Q: What does LDA give for ordered In0.25Al0.75Sb0.75As0.25 in P1, no. 1 (remark: doubtful: it includes the strain energy of another functional's geometry)?
A: The E_f is -0.21 eV per atom.